Calculated properties

Q: What does DFT (PBE) give for a phosphorus dopant on a sulfur site in ordered Cd0.5Zn0.5Se0.5S0.5 (Pmm2) (1 in 8)?
A: The lattice constant a is 4.062 Å, the lattice parameter b is 4.120 Å, the cell length c is 5.895 Å, the average distance from the dopant site to its 4 nearest neighbors is 2.424 Å and the change in average atomic volume is -0.004 %.

Task: estimate the DFT (PBE) result for a (11-20) thin film of InGaNAs (about 8 Å thick (on the ordered crystal's own axes)).
Answer: calculated minimum vertical band gap 0.546 eV